| formula | symmetry | functional | electron effective mass m* [mₑ] |
|---|---|---|---|
| Cr<sub>8</sub>O<sub>21</sub> | #2 | r2SCAN+U | 22.00 |